PBEsol run on AgCuIn2Te4 (I-42m), (100)-oriented surface, slab thickness = 12.6 Å finished: E_surf = 0.69 J m⁻²
PET-OMat-S (machine-learned potential) run on Pd2Ga2Al (P-3m1), (0001) surface, 10.3 Å film finished: E_surf = 1.04 J m⁻²
r2SCAN run on Cs2Rb3CuSb2 (R3m) finished: volume = 41.6 Å3/atom
r2SCAN+SOC run on Sc3Pd2Al3Si (P31m) finished: mean density of states in a window of roughly ±0.4 eV centred on EF = 0.443 states/eV per atom
LDA run on Ti6MnIn2 (P-62m) finished: mean density of states in a window of roughly ±0.4 eV centred on EF = 1.222 states/eV per atom
HSE12s+SOC run on TaWGe2Si2 (P4/mmm), (110)-oriented surface, slab thickness = 4.6 Å finished: calculated band gap Eg = 0.00 eV
rMS-RPBEl run on Sr2SnO4 (Cmce), substitutional W impurity at the Sr site, sublattice concentration 1/8 (remark: doubtful: it includes the strain energy of another functional's geometry) finished: energy of substitution = 5.97 eV
PBEsol run on ScPtGa (Pnma), (010)-oriented surface, slab thickness = 6.5 Å finished: mean density of states in a window of roughly ±0.2 eV centred on EF = 0.710 states/eV per atom